Computed values

r²SCAN+rVV10 run on zinc-blende CdTe (space group F-43m), Re on Cd's site finished: Bader charge of the Re atom in charge state +1 = 0.40 e